DFT results

1. Cd(C₆H₄N₅)₂·2H₂O (P2₁/c): HSE06 computed band gap 4.37 eV
2. (0 1 0) ZnMoO₄ surface (P2/c): band alignment in G0W0 (on r2SCAN's bands) ionization energy (G0W0) 8.13 eV, depth of the G0W0 conduction band minimum below the vacuum level at the most stable surface 4.50 eV
3. LaCo₅P₃ (Cmcm): r2SCAN net magnetic moment μ 0.36 μ_B/atom
4. IrGa₄Al (I4/mcm), compare: elements: PBEsol V0 (PBEsol) 16.41 Å^3/atom, PBEsol formation energy -0.334 eV atom⁻¹
5. (3 1 1̄) Ba₂Ti₃O₈ surface (C2/m): r2SCAN E_vac − E_VBM 5.99 eV
6. KGe₃As₃ (Pbam): r2SCAN+rVV10 enthalpy of formation -0.26 eV atom⁻¹
7. AgCuZnSnTe₄ (I4̄): r2SCAN+rVV10 net magnetic moment μ 0.00 μ_B/atom
8. Pd2AuSn2 (P3m1): LDA enthalpy of formation -0.41 eV atom⁻¹